DFT results

compound	symmetry	case	theory	remark	result
lithium niobite (LiNbO2)	P63/mmc	at 8 GPa	GGA-PBEsol	-	minimum optical phonon frequency ω_min at the Γ point (imaginary modes negative) 83.48 1/cm; average κ_L at 300 K 36.52 W/m·K; κ_L perpendicular to c at 300 K 49.99 W/m·K; phonon thermal conductivity along the c-axis at 300 K 9.580 W/m·K; Tr(κ_L)/3 at 300 K with zero isotopic mass variance 37.20 W/m·K
Li2AgGe	F-43m	-	DFT-LDA	without LO-TO splitting	top zone-centre optical mode 386 1/cm
BaSn5	P6/mmm	-	r²SCAN	-	formation energy -0.2 eV/atom
ScInAlN3	P3m1	-	GGA-PBEsol	-	total (electronic + ionic) dielectric constant 33